First-principles data

Formula, Symmetry, Case, Method, Result
TlGe3SbTe5, Cm, "neutral Tl_i, calculated in a cell of 30 atoms", DFT-LDA, calculated E_gap (HOMO-LUMO) 0.000 eV
Ta2WCu, -, "(110) film, about 9 Å thick", DFT-LDA, vacuum work function 4.72 eV
Sn2Te5, C2/m, -, DFT-LDA, orientationally averaged effective hole mass (harmonic average) 0.185 mₑ
TiSn3S6Se2, P-3m1, "neutral Ti_i, pure-element reservoirs, 36-atom supercell", PET-OMat-S+D3(BJ) (machine-learned potential), defect formation energy -1.78 eV